1. the gas-phase abstraction Ga(C2H5)3 + F → Ga(C2H4)(C2H5)2 + HF: collision theory for hard spheres 5 Å across (remark: not checked against measurements; no saddle was found, and the real rate may be far lower; one step's saddle wasn't found in DFT; the pair may be trapped as a complex) log10 of an upper limit on the rate constant (cm³ molecule⁻¹ s⁻¹) at 100 °C in the high-pressure limit -9.3, log10 of an upper limit on the rate constant (cm³ molecule⁻¹ s⁻¹) at 200 °C in the high-pressure limit -9.2, log10 of an upper limit on the rate constant (cm³ molecule⁻¹ s⁻¹) at 300 °C in the high-pressure limit -9.2, log10 of an upper limit on the rate constant (cm³ molecule⁻¹ s⁻¹) at 400 °C in the high-pressure limit -9.1
2. gas-phase protolysis Ir(acac)(CO)2 + CH3CH(CH3)OH → Ir(CH3CH(CH3)O)(CO)2 + Hacac, Hacac: acetylacetone (enol), acac: acetylacetonate: collision-limit rate theory on ωB97M-V//ωB97X-D3(BJ) (remark: this method missed its lab check on rates; no saddle was found, and the real rate may be far lower) log10 of an upper limit on the rate constant (cm³ molecule⁻¹ s⁻¹) at 100 °C in the high-pressure limit -27.9, log10 of an upper limit on the rate constant (cm³ molecule⁻¹ s⁻¹) at 200 °C in the high-pressure limit -23.7, log10 of an upper limit on the rate constant (cm³ molecule⁻¹ s⁻¹) at 300 °C in the high-pressure limit -21.0, log10 of an upper limit on the rate constant (cm³ molecule⁻¹ s⁻¹) at 400 °C in the high-pressure limit -19.0
3. protonolysis reaction Mo(NH2)3Cl(g) + NH3(g) → Mo(NH2)4(g) + HCl(g): collision-limit rate theory on ωB97M-V//ωB97X-D3(BJ) (remark: this method missed its lab check on rates; no saddle was found, and the real rate may be far lower; needs a change of spin, so may be far slower) upper bound on log10(k∞/cm³ molecule⁻¹ s⁻¹) on the singlet surface at 100 °C -23.1, upper bound on log10(k∞/cm³ molecule⁻¹ s⁻¹) on the singlet surface at 200 °C -20.5, upper bound on log10(k∞/cm³ molecule⁻¹ s⁻¹) on the singlet surface at 300 °C -18.8, upper bound on log10(k∞/cm³ molecule⁻¹ s⁻¹) on the singlet surface at 400 °C -17.6
4. protonolysis reaction Sc(NH2)2Br(g) + NH3(g) → Sc(NH2)3(g) + HBr(g): collision-limit rate theory on PBE0-D3(BJ)//ωB97X-D3(BJ) (remark: the same calculation in ωB97M-V missed its lab check on rates; no saddle was found, and the real rate may be far lower; the pair may be trapped as a complex) log10 of an upper limit on the rate constant (cm³ molecule⁻¹ s⁻¹) at 100 °C in the high-pressure limit -27.8, log10 of an upper limit on the rate constant (cm³ molecule⁻¹ s⁻¹) at 200 °C in the high-pressure limit -23.9, log10 of an upper limit on the rate constant (cm³ molecule⁻¹ s⁻¹) at 300 °C in the high-pressure limit -21.3, log10 of an upper limit on the rate constant (cm³ molecule⁻¹ s⁻¹) at 400 °C in the high-pressure limit -19.5